Computed values

According to r2SCAN, interfacial C in the Ir(111)/SiO2(0001) coincidence interface (crystalline SiO2, α-quartz structure, O-terminated) (optimal segregation site, A = 0.83 nm² per solute, coincidence lattice of 13:4 surface meshes, azimuthal rotation 13.9°, SiO2 strained by -0.4% and -0.4%) (remark: an idealized interface, with no sites tried inside the SiO2; the partner has distorted) has a net atomic charge of the C solute (Bader) of 1.38 e and a Voronoi cell volume of the C solute of 9.9 Å3.